gas-phase dissociation InMe3(NMe3)⁻ (in loosely held pieces) → InMe3⁻ + NMe3 by ωB97M-V//ωB97X-D3(BJ) (remark: not checked against measurements; the ion is at best metastable; a dipole-bound anion wouldn't show in this basis) → energy change on dissociation at 0 K 0.16 eV
bare W(110), reaction MoCl5 → MoCl4* + Cl* at a full inhibitor layer of (dimethylamino)trimethylsilane (bound by SiMe3(NMe2) → SiC5H14N* + ½ H2; 2.0 per nm²), 1.48 nm² cell, gas at 10 Pa by transition-state theory on r2SCAN+rVV10 (remark: not checked against measurements; from a constrained structure, not a true saddle; the inhibitors move aside, over an unknown barrier; with estimated vibrations) → Arrhenius Ea of the reaction from the adsorbed state at 400 °C 0.27 eV, log10 of the prefactor of the reaction from the adsorbed state in s⁻¹ at 400 °C 13.2, base-10 logarithm of the unimolecular rate constant from the adsorbed state in s⁻¹ at 400 °C 11.2, log10 of the rate constant of the reverse reaction in s⁻¹ at 400 °C 11.6, log10 of the forward rate per site in s⁻¹ at 400 °C, ignoring the reverse reaction 4.1